Calculated properties

Q: What does RPA@PBEsol//r2SCAN+rVV10 give for HfCl4/β-Si3N4(0001) with 6.0 nm⁻² Si–H and 6.0 nm⁻² NH (molecularly adsorbed at 0.67 per nm²) (remark: not checked against measurements)?
A: The adsorption energy (negative if bound) is -0.49 eV.